Crystal, Case, Functional, Remark, Result
"initially bare CoSi2(111), ending in a Si-Co-Si trilayer, after adsorbing 8.2 F per nm²", "removal of one surface atom as SiF4(g), 1.10 nm² cell", RPBE//r²SCAN+rVV10, not checked against measurements; an upper bound, "removal energy (at the easiest site found, with any ligands taken from the surface) 1.58 eV"
amorphous SiO2 with 2.1 OSiMe3 and 2.1 OH per nm², "etch step (*O)3Si(OH) + HCl(g) → (*O)2SiCl(OH) + *OH (HCl breaking the Si-O back bond), at the Si that starts bonded to O at 1.61, O at 1.61, O at 1.62 and O at 1.65 Å, whose 1.65 Å bond breaks, 1.45 nm² cell", r²SCAN+rVV10, not checked against measurements; one patch of a glass that a learned potential made; one site of one small amorphous model; the reference surface relaxed to a lower form, "adsorption energy before reaction (negative if bound) -0.32 eV; reaction energy (from the separated reactants to the product) 1.43 eV; reaction energy (from the separated reactants to the product, at the best site found) -0.16 eV"